{"formula": "orthorhombic YF3", "sg": "Pnma", "case": "H on F's site, on the 8d site with 3 Y + 8 F neighbours at a mean 2.55 Å", "xc": "hybrid DFT (HSE06)", "d_NN(H–F) at q = +2 [Å]": 1.10, "displacement of H from the lattice site in charge state +2 [Å]": 1.69, "d_NN(H–Y) at q = 0 [Å]": 2.24, "displacement of H from the lattice site in charge state 0 [Å]": 0.03, "d_NN(H–Y) at q = -2 [Å]": 2.07, "displacement of H from the lattice site in charge state -2 [Å]": 0.87}
{"formula": "antipolar orthorhombic (Pbca) Hf0.5Zr0.5O2", "case": "clamped to the polar phase's (011) plane at -3% biaxial strain, in its own lowest orientation, one quasi-random Hf16Zr16O64 cell", "xc": "DFT (PBEsol)", "remark": "not checked against measurements", "energy relative to the polar orthorhombic Pca2_1 film [meV per formula unit]": -16.4}